DFT results

DD-PBE0 on HSE06 geometries run on beta-silicon nitride (space group No. 176), O_N-P_Si associate, charge +1, spin 1/2, on the N site with 3 Si at a mean 1.73 Å, about Cs symmetry, nucleus: Si with 4 N at 1.70 to 1.78 Å, 2.89 Å from the atom with the most spin, mean of 2 alike (remark: this charge is never the stable one) finished: net spin on the atom (in its Voronoi cell) = 0.002 electrons
r2SCAN run on amorphous oxide of In and Ga in the atomic ratio 1:1, Ga atom (bonded to 5 O; 3.24 Å from the defect) at an O vacancy holding one H (charge -1; as H on metal; the missing O was bonded to 3 In and 1 Ga; nearest metals In at 2.0 Å, Ga at 2.1 Å, In at 2.2 Å, In at 2.4 Å and Ga at 3.2 Å) (remark: such values missed their lab check; a learned potential made the glass; it may ionize in a larger cell; metals trap two of the electrons, and in HSE06 such forms are almost never as stable as charge +1) finished: quadrupole coupling C_Q of ⁷¹Ga = -13.2 MHz, field-gradient asymmetry η = 0.29